Simulation summary

a-In–Ga–Zn–O with cation ratio In:Ga:Zn = 1:3:2, Ga atom (bonded to 4 O; 3.95 Å from the defect) at interstitial H (charge -1; as H on metal; nearest metals Ga at 1.6 Å, Zn at 1.8 Å, Ga at 3.0 Å, Ga at 3.3 Å and Zn at 3.4 Å) by LAK on r2SCAN geometries (remark: such values missed their lab check; a learned potential made the glass; usually not the lowest form at this charge) => quadrupole coupling C_Q of ⁷¹Ga -12.2 MHz